Calculated properties

According to r²SCAN, IrCuCa2O6 (P-1) has a net magnetic moment μ of 0.0 μ_B/atom. At the r2SCAN+U level, NiFe2TiO6 (R3) shows a net magnetic moment μ of 0.2 μ_B/atom. According to PBE, AuCaSb (P63mc) has a net magnetic moment μ of 0.0 μ_B/atom. According to rev-vdW-DF2, PaTe3 (P21/m) has a net magnetic moment μ of 0.0 μ_B/atom. According to HSE06, ordered In0.5Al0.5N (I-42d) has a net magnetic moment μ of 0.0 μ_B/atom. At the r2SCAN+rVV10 level, SrBiO2Cl (Cmcm) shows a net magnetic moment μ of 0.0 μ_B/atom. According to r²SCAN, MnRbI3 (Imma) has a net magnetic moment μ of 0.0 μ_B/atom. According to PBE, Ta8GeTe2 (I4/mmm) has a net magnetic moment μ of 0.0 μ_B/atom. At the r2SCAN+rVV10 level, ReO3Cl (P21/c) shows a net magnetic moment μ of 0.0 μ_B/atom. At the r2SCAN+rVV10 level, RbICl4 (I4/mcm) shows a net magnetic moment μ of 0.0 μ_B/atom. According to r²SCAN, HfBe (Pm-3m) has a net magnetic moment μ of 0.0 μ_B/atom. According to r2SCAN+rVV10, lanthanum antimonide (P4/mmm) has a net magnetic moment μ of 0.0 μ_B/atom. According to r2SCAN+U, NaV4O10 (P21/m) has a net magnetic moment μ of 0.1 μ_B/atom. At the r2SCAN+rVV10 level, V2Nb2O7F5 (Cm) (remark: the magnetic order is undecided) shows a net magnetic moment μ of 0.1 μ_B/atom. According to r2SCAN+rVV10, AuLiCl2 (P42/mcm) has a net magnetic moment μ of 0.0 μ_B/atom. According to r²SCAN, VRbN2 (I-42d) has a net magnetic moment μ of 0.0 μ_B/atom.